Computed values

Q: What does Ziman's formula (on r²SCAN's electron-phonon coupling, with PBEsol's spin-orbit correction) give for Pb3Zr5 [P63/mcm]?
A: The temperature coefficient of the phonon-limited resistivity at 300 K is 0.349 % per K.

Q: What does Ziman's formula (on r²SCAN's electron-phonon coupling, with PBEsol's spin-orbit correction) give for Ir2MgSc3 [P-3m1] (spin-orbit: if heavy)?
A: The temperature coefficient of the phonon-limited resistivity at 300 K is 0.378 % per K.

Task: estimate the Ziman's formula (on r²SCAN's electron-phonon coupling, with PBEsol's spin-orbit correction) result for RhTa5 [C2/m].
Answer: temperature coefficient of the phonon-limited resistivity at 300 K 0.356 % per K

Q: What does Ziman's formula (on r²SCAN's electron-phonon coupling, with PBEsol's spin-orbit correction) give for HfIrV [Imma]?
A: The temperature coefficient of the phonon-limited resistivity at 300 K is 0.371 % per K.